Computed values

Compound & Space group & System & Method & Remark & Result \\
\hline
Na on Ti's site in amorphous TiB2 & - & mean over sites & RPBE on r2SCAN geometries & not checked against measurements; a learned potential made the glass; sites were chosen for an easy hop of the host's atom & binding energy to a neighbouring Ti vacancy (positive if they attract) 0.23 eV \\
Si(111), with one H on each top Si atom & - & F atom (in ClF, which has no bond to the surface; bonded to Cl) of reacted ClF3 (split into ClF (with no bond to the surface) and 2 × F (on Si)), coverage 0.87 per nm² & r2SCAN ΔSCF on r2SCAN+rVV10 geometries & not checked against measurements; other products may be lower; less sure, as electrons probably drifted into a level that the hole pulls down; a charge-transfer final state, so the main line may lie higher & core-level F 1s binding-energy shift (relative to F bonded to Cl in gaseous ClF3, a mean over 3 such atoms) -3.63 eV; final-state (screening) part of the F 1s shift (relative to F bonded to Cl in gaseous ClF3, a mean over 3 such atoms) -3.28 eV \\
Ga$_{2}$O$_{3}$ in the amorphous state & - & Ga atom (bonded to 4 O at 1.80 to 1.85 Å) (the higher in coupling of 2 such), defect-free quenched configuration #6 & r²SCAN & such values missed their lab check; a learned potential made the glass & quadrupole coupling C_Q of ⁷¹Ga 12.8 MHz; field-gradient asymmetry η 0.82 \\
interstitial H in amorphous In-Sn oxide (In:Sn = 9:1) & - & 153-atom sample no. 2, Fermi level at the conduction band minimum, against ½H2 & HSE06 & a learned potential made the glass; not checked against measurements & formation energy at the most stable site (charge +1) -1.64 eV; formation energy at the most stable site (charge -1, counting only the hydride at -1) 1.13 eV \\
Ti:HfO$_{2}$ in the antipolar Pbca phase, 12.5 cation% Ti & - & film constrained in plane to the (001) net of the polar phase, biaxially strained by +2%, own lowest-energy orientation, alloy modeled by one Hf$_{28}$Ti$_{4}$O$_{64}$ SQS & HSE06 on r2SCAN+rVV10 geometries & not checked against measurements & calculated band gap (counting any defect levels) 4.5 eV \\
amorphous In-Ga-O with In:Ga = 3:1 & - & In atom (bonded to 6 O; 3.85 Å from the defect) at an O vacancy with one H 2.3 Å away (charge -1; as H on metal; the missing O was bonded to 4 In; the metals nearest to the vacant site are Ga at 1.6 Å, In at 2.2 Å, In at 2.3 Å, In at 2.6 Å and In at 3.7 Å) & LAK on r2SCAN geometries & such values missed their lab check, which had only other elements; a learned potential made the glass; it may ionize in a larger cell; metals trap two of the electrons, and in HSE06 such forms are almost never as stable as charge +1 & quadrupole coupling C_Q of ¹¹⁵In -209 MHz \\
amorphous In-Zn oxide (In:Zn = 5:1) & - & O atom (bonded to 3 In; 3.73 Å from the defect) at interstitial H (charge -1; as H on metal; nearest metals Zn at 1.7 Å, In at 2.0 Å, Zn at 2.5 Å, Zn at 3.2 Å and In at 3.3 Å) & HSE06 on r2SCAN geometries & such values missed their lab check; a learned potential made the glass; usually not the lowest form at this charge & quadrupole coupling C_Q of ¹⁷O 4.26 MHz \\
Ru(0001) (clean) & - & band of the bend of CH bonded to two C and Ru (mixed with the C-C stretch of CH bonded to two C and Ru; the 4th highest in wavenumber of 7 such; 6 modes per cell) at the reacting site after the step RuCp2 → Ru(C5H5)* + C5H5*, cell covering 1.0 square nanometres & r2SCAN+rVV10 & the product may have lower forms & share of the named motion in the band 65 % \\
SiO$_{2}$ on the (0001) and (000-1) surfaces of 4H-SiC & - & C atom (bonded to 3 C at 1.55 to 1.56 Å; 0.5 Å from the defect's centre; 1.5 Å into the 4H-SiC from the interface at the C face (000-1) of 4H-SiC) at a Si vacancy (charge -1; spin moment 1 μB; 1.4 Å into the 4H-SiC from the interface at the C face (000-1) of 4H-SiC) in a stack & HSE06 & one small model of the interface; atoms move off their sites & intrinsic-atomic-orbital (IAO) charge of C (ground state) -0.03 e \\
the transition state of the gas-phase protolysis RuOF4 + H2O2 → RuO(OOH)F3 + HF & - & singlet path & ωB97X-D3(BJ) & - & H-F distance (forming bond) 1.21 Å; H-F Mayer bond order (forming bond) 0.41 \\
the reactant complex of the gas-phase insertion Si(CH3)3(N(CH3)2) + SiHCl → CH3N(CH3)Si(CH3)2SiHClCH3 & - & singlet & ωB97M-V//ωB97X-D3(BJ) & not checked against measurements & enthalpy at 298 K relative to the separated reactants -118.2 kJ/mol \\
amorphous In-Ga-O with In:Ga = 1:5 & - & O atom (neighbours Ga at 1.80 Å (which has 4 O), Ga at 1.82 Å (3 O); 2.64 Å from the defect) at an O vacancy (charge 0; the missing O was bonded to 1 In and 2 Ga; nearest metals Ga at 1.3 Å, Ga at 1.8 Å, In at 2.4 Å, Ga at 3.3 Å and Ga at 3.6 Å), 1 eV broadening applied, energy calibrant: measured ZnO peak & r2SCAN with a full core hole & such values missed their lab check; a learned potential made the glass & peak energy of the O K-edge absorption (5th of 5 peaks) 544.6 eV \\
gaseous TiF3(NH3) & - & name: amminetrifluorotitanium & B2GP-PLYP-D3(BJ)//ωB97X-D3(BJ) & not checked against measurements; a ground state's spin is unsure; this method's vertical and adiabatic electronic energies are in an impossible order, so at least one is poor & adiabatic electron affinity (the anion is in loosely held pieces) 0.04 eV \\
wurtzite AlN & P63mc & Zn on Al's site next to a vacancy of Al, in its lowest form at each charge & DD-r2SCAN & the spin is unsure; the pair may not be bound; its two charges lie on unlike sites or axes; not checked against measurements & transition level above valence band (-1/-2) 2.85 eV; pressure coefficient of the transition level's height above the valence band (-1/-2) 3 meV/GPa; pressure coefficient of the transition level's depth below the conduction band (-1/-2) 41 meV/GPa \\
GeSe$_{2}$ in the amorphous state & - & one H2O molecule, single-cell bottleneck, center-to-nearest-atom distance 2.47 Å in the pristine glass, closest approach 2.38 Å between H and Se, evaluated at the transition state & r2SCAN+rVV10 & a learned potential made the glass; bonds of the glass change; a lower path may be missing; the top is approximate, as no saddle converged & harmonic wavenumber of the guest with the glass held still (7th highest mode) 190 cm-1; harmonic wavenumber of the guest with the glass held still (8th highest mode) 140 cm-1 \\
O solute at the Σ9(221)[1$\bar{1}$0] STGB in bcc W & - & solute concentration at the boundary of 1 atom/0.90 nm² & r²SCAN & only its sign was checked against measurements & Rice-Wang change in the work of separation per solute atom (negative if embrittling) (solute left where the cleavage finds it) -1.51 eV; change in the work of separation per area (solute left where the cleavage finds it) -0.27 J/m² \\
theta-alumina & - & $\mathrm{Mg_{Al}}$ center, charge +1, spin 1, on the Al site with 6 O at a mean 1.93 Å, about Cs symmetry, nucleus: O with 2 Al at 1.73 Å and 1 Mg at 1.94 Å, 2.82 Å from the atom with the most spin & HSE06 & - & isotropic ¹⁷O hyperfine coupling a -4.20 MHz; axial ¹⁷O hyperfine coupling b (A∥ = a + 2b) -3.41 MHz; quadrupole coupling eQVzz/h of ¹⁷O 3.07 MHz; field-gradient asymmetry η 0.18; net spin on the atom (in its Voronoi cell) 0.051 electrons; net s spin on the atom (in its PAW sphere) 0.001 electrons \\
AlH(CH$_{3}$)$_{2}$* → Al(CH$_{3}$)$_{2}$* + H* on Al-terminated θ-CuAl$_{2}$(001) with 9.6 Cl/nm² preadsorbed & - & 1.46 nm² of surface per periodic cell & optB88-vdW//rev-vdW-DF2 & the same calculation in rev-vdW-DF2 missed its lab check on clean surfaces' barriers; the layer has a lower arrangement that the search missed; the surface itself rearranges; the layer rearranges into a higher form than its reference, and a lower one may exist; may include a further rebuilding of the surface; any barrier to entering the layer is left out & energy of the transition state relative to the gas-phase reactant -1.22 eV \\
HfZrO4 & Pc & Rh on Hf's site, net spin 0 μB at charge -1 and 1 μB at charge -2 & DD-r2SCAN & a lower electronic state was found; such values missed their lab check & emission width at 0 K (electron capture at charge -1) 0.61 eV \\
Rh(111) (clean surface) & - & O atom (bonded to C; O-C 1.15 Å; one of 2 alike) of intact adsorbed dicobalt hexacarbonyl tert-butylacetylene, adsorption density 1.01 nm⁻² & RPBE ΔSCF on r2SCAN+rVV10 geometries & not checked against measurements; partly dissociated, with a bond stretched by over 18%; at best metastable, as a reacted form is lower; a charge-transfer final state, so the main line may lie higher & core-level O 1s binding-energy shift (relative to O bonded to C in gaseous CCTBA, after adding the adsorbate-free surface's work function) -2.28 eV \\
polar orthorhombic (Pca21) ZrO2 with Sc on 12.5% of the cation sites and compensating vacancies on 3.12% of the O sites & - & (111) film at 0% biaxial strain, one quasi-random Zr28Sc4O62 cell & r²SCAN & not checked against measurements; the polar phase is strongly distorted & lattice constant a 5.249 Å; lattice constant b 5.075 Å; lattice constant c 5.120 Å \\
amorphous In2O3 & - & 108 O atoms, defect-free, quenched sample 7 & HSE06 on r2SCAN geometries & such values missed their lab check; a learned potential made the glass & mean size of the quadrupole coupling C_Q of ¹⁷O (over all) 3.36 MHz; mean size of the quadrupole coupling C_Q of ¹⁷O (over the 44 bonded to 3 metals) 4.75 MHz; mean size of the quadrupole coupling C_Q of ¹⁷O (over the 64 bonded to 4 metals) 2.40 MHz \\
Ti$_{2}$AlN & P6$_{3}$/mmc & Cl at a vacancy trap on the Al sublattice, nearest neighbors of Cl: 3 Ti & r2SCAN+rVV10 on rescaled r2SCAN geometries & not checked against measurements & binding energy of interstitial Cl to the vacancy (positive if they attract, without zero-point energy) 3.79 eV; binding energy of interstitial Cl to the vacancy (positive if they attract, with zero-point energy from r2SCAN) 3.81 eV \\
bilayer of MoSiGeN4 (N-Ge-N-Mo-N-Si-N from the bottom) on WSi2N4 sliding from AbBcBbA BaAcAaB to AbBcBbA CbBaBbC stacking & - & stacking listed bottom to top, anions in uppercase, layers strained to a common in-plane lattice constant & LDA & not checked against measurements; the LDA lacks long-range dispersion & interlayer binding energy (in AbBcBbA BaAcAaB stacking) 12.37 meV/Å² \\
antipolar Pbca-Hf$_{0.5}$Zr$_{0.5}$O$_{2}$ with 18.8% of the host cations replaced by europium and 4.69% of the oxygen sites left vacant to compensate & - & 0 GPa, Hf$_{13}$Zr$_{13}$Eu$_{6}$O$_{61}$ quasirandom supercell, single configuration & r²SCAN & not checked against measurements; the polar phase is strongly distorted; a more distorted form of the stress-free polar phase is lower; the antipolar phase is strongly distorted; a more distorted form of the stress-free antipolar phase is lower & energy relative to the polar Pca21 phase -15.5 meV per formula unit \\
product-side complex on the gas-phase ligand-exchange pathway from ReCl$_{5}$ + AlI$_{3}$ to ReCl$_{4}$I + AlClI$_{2}$ & - & triplet electronic state & PW6B95-D3(BJ)//ωB97X-D3(BJ) & not checked against measurements; strong spin-orbit coupling is left out & enthalpy at 298 K relative to the separated reactants -121.7 kJ/mol \\
baddeleyite-type hafnium oxide & - & $\mathrm{Ba_{Hf}}$–$\mathrm{V_{O}}$, charge 0, on the O site with 3 Hf at 2.04 to 2.14 Å, atom: Hf with 6 O at 2.01 to 2.15 Å, 2.3 Å from the defect & r2SCAN ΔSCF & such values missed their lab check, which had only other elements; the frozen core may make Hf's shifts 10 to 20% too large & core-level Hf 4f binding-energy shift (relative to the perfect crystal) 0.31 eV; initial-state part of the Hf 4f shift (relative to the perfect crystal) 0.31 eV; final-state (screening) part of the Hf 4f shift (relative to the perfect crystal) 0.00 eV \\
SiH3Cl adsorbed on Si-terminated MnP-type RhSi(011) (axes b < a < c) precovered with 15.2 F per nm² & - & 1.58 nm² cell & rev-vdW-DF2 & the surface itself rearranges; the layer rearranges into a lower form than its reference; an adsorbed state may be short-lived; the layer has a lower arrangement that the search missed; may include a further rebuilding of the surface; the layer is metastable & Si-H bond length within the adsorbate 1.49 Å; Si-Cl bond length within the adsorbate 2.08 Å \\
alpha-gallium nitride & - & $\mathrm{Cd_{Ga}}$–$\mathrm{V_{Ga}}$, net magnetization 0 μB (q = 0), 1 μB (q = -1), metastable geometry for q = -1 & HISS & the same atoms are lower as another defect; a lower electronic state was found; such barriers missed their lab check, and real ones can be far lower & classical capture barrier from the configuration-coordinate curves (electron capture at charge 0) 0.15 eV; Marcus capture barrier (electron capture at charge 0) 0.11 eV; Marcus capture barrier (hole capture at charge -1) 0.29 eV \\
monoclinic ZrO2 & P21/c & Nb on Zr's site next to interstitial O, charge -2, spin 1/2, about C1 symmetry, nucleus: O with 3 Zr at 2.15 to 2.25 Å and 1 Nb at 2.33 Å, 2.33 Å from the atom with the most spin & HSE06 & - & isotropic ¹⁷O hyperfine coupling a -1.13 MHz; axial ¹⁷O hyperfine coupling b (A∥ = a + 2b) -2.05 MHz; quadrupole coupling eQVzz/h of ¹⁷O -0.80 MHz; field-gradient asymmetry η 0.69; net spin on the atom (in its Voronoi cell) 0.022 electrons; net p spin on the atom (in its PAW sphere) 0.003 electrons \\
Hf (hafnium) & P6$_{3}$/mmc & Ni interstitial migration & PBEsol on r2SCAN geometries & not checked against measurements; a lower path may be missing; activation energies built on it missed their lab check & migration barrier (along [001]) 0.36 eV; upper bound on the migration barrier (in all three dimensions) 0.40 eV \\
antipolar orthorhombic HfO$_{2}$ (space group Pbca) in which aluminum and silicon substitute for 12.5% and 6.25% of the cations, respectively, and 3.12% of the oxygen sites are left empty to compensate & - & 0 GPa, Hf$_{26}$Al$_{4}$Si$_{2}$O$_{62}$ quasirandom supercell, single configuration & r2SCAN+rVV10 & not checked against measurements & shortest edge of the pseudocubic cell 4.940 Å; middle edge of the pseudocubic cell 5.012 Å; longest edge of the pseudocubic cell 5.144 Å \\